We ran r2SCAN meta-GGA on ScTiAl2 (P4/mmm) and found that its Bader volume averaged over Sc sites is 11.9 Å3, its Bader volume averaged over Ti sites is 14.5 Å3 and its Bader volume averaged over Al sites is 22.5 Å3.

We ran r2SCAN meta-GGA on MgFe3Al9 (C2/m) and found that its ΔHf is -0.17 eV atom⁻¹.

When LaPtZn2Ga (Imm2) is calculated with r2SCAN meta-GGA, the electronic density of states N(EF) with SO coupling is 0.64 per eV per atom.

We ran r2SCAN meta-GGA on ordered Ga0.875Al0.125 (Fm-3m) and found that its plasma energy is 11.23 eV, its r.m.s. Fermi speed is 14.9 ×10⁵ m/s and its ρ·λ is 6.13 ×10⁻¹⁶ Ω m².